Simulation summary

[DFT-r2SCAN] TiZn [P4/mmm]: length of lattice vector a = 2.857 angstrom, cell length c = 3.724 angstrom, theoretical density = 6.185 g/cm3, average nearest-neighbor distance = 2.748 angstrom, minimum nearest-neighbour distance = 2.748 angstrom
[DFT-HSE06] Cs2 Fe1 H6 Na1 [P-3m1], (11-20) face, 6.2 Å slab: magnetization M = 0.10 μB per atom
[DFT-PBEsol] Ag2 Al6 Co6 Cu1 Ir1 [I4mm]: magnetization M = 0.48 μB per atom
[DFT-r2SCAN] AgCl (silver chloride) [R3m]: length of lattice vector a = 4.312 angstrom, cell length c = 29.86 angstrom, theoretical density = 4.454 g/cm3, average nearest-neighbor distance = 2.581 angstrom, minimum nearest-neighbour distance = 2.579 angstrom [measured: AgCl (Fm-3m): density = 5.56 g/cm³ (single crystal, 293 K)]
[DFT-r2SCAN] Sc2GaAlN4 [Pm], Zn substituting for Ga, 1 in 4: total spin magnetic moment of the cell = 1 μB, largest local magnetic moment (spin contribution) = 0.412 μB
[DFT-r2SCAN] MgYPd4Sn2 [R-3m], (10-10) surface, 4.0 Å film: average nearest-neighbor distance = 2.653 angstrom, film thickness (nucleus to nucleus) = 3.084 angstrom, minimum nearest-neighbour distance = 2.499 angstrom
[DFT-r2SCAN] Ru1 Sb1 Zr1 [F-43m], germanium substitutional on antimony (Ge_{Sb}), on 1 of 8 sublattice sites: electronic density of states near the Fermi level (within about 0.4 eV) = 1.087 states/eV per atom
[DFT-r2SCAN] HgMnF6 [R-3], neutral Mn vacancy, 32-atom cell (remark: doubtful): total spin magnetic moment of the cell = 7 μB
[DFT-r2SCAN] Hg1 Ir1 La2 Rh2 [C2/m]: average distance from Rh to its 12 nearest neighbors = 3.016 angstrom, average distance from Ir to its 12 nearest neighbors = 3.015 angstrom
[DFT-HSE06] Al2SnSe [I-42d]: formation energy from the elements = -0.31 eV/atom
[DFT-r2SCAN] BiBr (bismuth monobromide) [P-1], germanium substitutional on bismuth (Ge_{Bi}) (site 3 of 4), on 1 of 16 sublattice sites: total spin magnetic moment of the cell = 1 μB, largest local magnetic moment (spin contribution) = 0.314 μB
[DFT-HSE06] Pt2 Sn3 [P63/mmc], cadmium substitutional on tin (Cd_{Sn}) (10-fold site), doped with 4.17% cadmium: electronic density of states near the Fermi level (within about 0.4 eV) = 0.266 states/eV per atom